First-principles data

With HISS, we obtain for the Zr-vacancy pair (Zr_Ga–V_O) in monoclinic gallium(III) oxide (with the Ga site 6-coordinated by O (⟨d⟩ = 2.00 Å) and the O site 3-coordinated by Ga (⟨d⟩ = 1.87 Å), net spin moment 0 μ_B at q = +1, 1 μ_B at q = 0) (remark: the pair isn't bound at some charges) a ΔQ (+1/0) of 4.13 amu^½ Å and a largest atomic displacement between the +1 and 0 charge states of 0.33 Å.

With ωB97M-V//ωB97X-D3(BJ), we obtain for the gas-phase dissociation WF5(NiPr2)⁺ → WF4(NiPr2) + F⁺ (remark: not checked against measurements; the ion is at best metastable) a 0 K dissociation energy of 12.88 eV.

With r2SCAN+rVV10 on rev-vdW-DF2 geometries, we obtain for an ordered monolayer of the phosphonic acid C11H26NO3P (R-PO(OH)2 → RPO3H* + H*, R = 11-aminoundecyl, H* on a surface anion) on clean rutile SnO2(110) (Γ = 2.33 molecules nm⁻², 1/cell) (remark: this kind of calculation missed its lab check; sensitive to the slab's thickness; such changes were mostly too negative; protons moved, so the layer isn't quite the equation's product; may be far off, as the layer closes the slab's gap) a work function shift relative to the uncoated surface, from the vacuum potential step in the absence of band bending of -1.11 eV.

With DFT-HSE06, we obtain for a Ge vacancy defect near the (001) Ge/HfO2 interface (HfO2/Ge(001) interface 1 at the upper face of the Ge, 4.7 Å deep in Ge, site with Ge coordination number 4) (remark: one site in one model; not converged with the cell's size; this method missed its lab check; includes rebonding) a charge transition level above the Ge VBM for 0 → -1, at the fixed geometry of the initial charge state of 0.13 eV, a Franck-Condon relaxation energy in charge state -1 after the vertical transition from 0 of 0.03 eV, a charge transition level above the Ge VBM for -1 → 0, at the fixed geometry of the initial charge state of -0.15 eV, a Franck-Condon relaxation energy in charge state 0 after the vertical transition from -1 of 0.25 eV and a ΔQ (0/-1) of 20.3 amu^½ Å.

Calculations on the removal of one surface atom as AlCl3(g) on AlN(10-10) passivated by one OH on each outermost Al and one H on each outermost N, with 6.5 HCl per nm² adsorbed (surface area of 0.93 nm² per cell) with rev-vdW-DF2//r2SCAN+rVV10 (remark: not checked against measurements; a rebuilt layer, which a real surface needn't reach; an upper bound; the starting surface has a lower form) yield a minimum removal energy over the sites sampled, any ligands coming from the surface of 3.36 eV.

With rev-vdW-DF2, we obtain for IrCl(CO)3(ads) → Ir(CO)3(ads) + Cl(ads) on Ir(111) at a CO precoverage of 5.8 nm⁻² (in-plane cell area 1.03 nm²) (remark: the layer rearranges into a higher form than its reference, and a lower one may exist) an Ir-Cl separation at the saddle point for the dissociating bond of 3.02 Å, a ν‡ (magnitude of the imaginary frequency, fixed slab) of 30 cm-1, a q_Bader(ads) at the TS of -0.26 e and a ZPE(TS) − ZPE(reactant state) of 0.01 eV.

With DD-r2SCAN, we obtain for substitutional Cl on the C site complexed with substitutional vanadium on the Si site in 4H-silicon carbide (on the quasi-cubic site of C and the quasi-cubic site of Si, net spin 1 μB at charge +3 and 2 μB at charge +2) (remark: such barriers missed their lab check, and real ones can be far lower) a classical hole trapping barrier from configuration-coordinate potential energy curves, defect charge +2 before capture of 0.03 eV and a hole capture barrier from Marcus theory (initial charge state +2) of 0.02 eV.

Calculations on substitutional Pt on the Zn site (Pt_Zn) in ZnSe (zinc(II) selenide) with DFT-r2SCAN (remark: this charge state isn't settled) yield a closest platinum–selenium distance, charge state +1 of 2.49 Å and a magnitude of the Pt displacement from its lattice site for defect charge +1 of 0.05 Å.

Calculations on the reaction Si-N + H2 → Si-H + H-N of one molecule with one Si-N bond in hydrogenated amorphous SiCN with 21 atomic percent hydrogen (simulated as Si46N32C26H28) (one reaction site chosen for its low-lying saddle point, scissile bond 1.94 Å, target Si with a first shell of 2 N and 2 C, leaving N shared by 3 Si at 103° and 144° to the scissile bond) with transition-state theory on r2SCAN+rVV10 (remark: not checked against measurements; the glass is a bond-switching model; no tunnelling or back reaction) yield a log10 of the attempt frequency in s⁻¹ at 25 °C, including the zero-point energy factor of 11.6, a log10 of the attempt frequency in s⁻¹ at 400 °C, including the zero-point energy factor of 11.6 and a log10 of the attempt frequency in s⁻¹ at 900 °C, including the zero-point energy factor of 11.5.

With r2SCAN with semicore states, we obtain for an O atom (bonded to 3 In and 1 Ga at 1.93 to 2.49 Å) in amorphous indium gallium oxide with an atomic In:Ga ratio of 2:1 (defect-free, melt-quenched sample 4) (remark: such values missed their lab check; a learned potential made the glass; the sign means little, as η is near 1) a C_Q(¹⁷O) of 3.85 MHz.

With DFT-PBEsol, we obtain for WC (tungsten carbide) (P-6m2, hexagonal) (WC-type phase, preloaded to 2 GPa in hydrostatic tension, then stretched along [2-1-10], other stresses kept at their preload values, stress and strain measured from the preloaded state) a true stress at 30% elongation of 60.6 GPa.

With RPBE ΔSCF on r2SCAN+rVV10 geometries, we obtain for an N atom (bonded to 2 C and W, and to Ta of the surface; one of 2 alike) of intact adsorbed W(NtBu)2(NMe2)2 on clean, distorted cubic TaN(100) surface (coverage 0.65 × 10¹⁴ cm⁻²) (remark: its lab check passed, but had no case like this; the thin slab distorts; the surface is metastable, as it has a lower form; the slab is probably too thin, so it may be 0.4 eV off; at best metastable, as a reacted form is lower; a bond of the surface opens) an EB(N 1s) (EF = 0, calibrated to one experimental line) of 399.03 eV and a ΔEB(N 1s) relative to the substrate line of 0.58 eV.

Calculations on Cd on Ga's site next to interstitial F in wurtzite GaN (P63mc) (charge -1, spin 1/2, about C1 symmetry, nucleus: N with 3 Ga at 1.88 to 2.02 Å and 1 Cd at 2.52 Å, with the most spin) with DFT-HSE06 yield a local p-channel spin population (PAW-sphere projection) of 0.495 electrons.

Calculations on one Kr atom in glassy Nb2O5 (at one cell's bottleneck, in a ring of 6 Nb and 6 O atoms, centred 2.06 Å from the nearest atom of the undisturbed glass, closest contact Kr to O 2.77 Å) with rev-vdW-DF2 on r2SCAN+rVV10 geometries (remark: not checked against measurements; a learned potential made the glass; bonds of the glass change) yield a gas permeation barrier, taken as the maximum insertion energy along the easiest path through the glass with respect to the free gas of 1.43 eV and an ETS − E_min for diffusion (TS: highest point of the easiest path through the glass, min: lowest-energy site) of 1.67 eV.

With DFT-r2SCAN, we obtain for an O atom (bonded to 3 Ga; 3.91 Å from the defect) at interstitial H (charge +1; as a hydroxyl; nearest metals Zn at 2.4 Å, Ga at 2.5 Å, Ga at 2.5 Å, In at 2.7 Å and In at 2.8 Å) in amorphous 1:4:1 indium-gallium-zinc oxide (remark: not checked against measurements; a learned potential made the glass; without the cell's charged background, about 0.2 eV higher per unit of positive charge; with the core hole its sign may differ) an initial-state O 1s binding energy relative to the average for oxygen in the defect-free film of -0.30 eV and an initial-state O 1s core-level binding energy shift relative to the same atom in the defect-free structure of 0.10 eV.

With DFT-r2SCAN, we obtain for an O atom (bonded to 3 In; 3.02 Å from the defect) at interstitial H (charge +1; as a hydroxyl; nearest metals Zn at 2.5 Å, In at 2.8 Å, In at 2.9 Å, In at 2.9 Å and In at 3.0 Å) in amorphous 10:1:1 indium-gallium-zinc oxide (remark: not checked against measurements; a learned potential made the glass; without the cell's charged background, about 0.2 eV higher per unit of positive charge; with the core hole its sign may differ) an initial-state O 1s binding energy relative to the average for oxygen in the defect-free film of 0.01 eV and an initial-state O 1s core-level binding energy shift relative to the same atom in the defect-free structure of 0.12 eV.